1. tetragonal Ni2PtSi2 (P4/mbm, no. 127): r2SCAN real part of the dielectric function at 633 nm 7.8, Im(ε) at 633 nm 19
2. tetragonal ScZr2NbO (P4/mmm, no. 123): r2SCAN (remark: metallic, and in good metals electrons carry most of the heat) Pugh's ductility index (B/G) 1.93, longitudinal acoustic velocity 6.06 km s⁻¹, shear wave velocity 3.35 km s⁻¹, v_m 3.74 km s⁻¹, Θ_D 427 K, minimum lattice thermal conductivity 1.0 W/(m·K)
3. monoclinic Cs3RbRe2O8 (C2/m, no. 12): r2SCAN shifted to the HSE06 gap calculated optical absorption onset relative to E_g 0.02 eV, threshold energy for direct absorption of 10 per micrometer 4.65 eV, α_dir(589 nm) 0.00 per μm, ideal solar cell efficiency η (thickness L = 0.5 μm, direct absorption) 9.7 %
4. monoclinic Ba2VSe4 (P21/m, no. 11): r2SCAN+rVV10 enthalpy of formation -1.74 eV per atom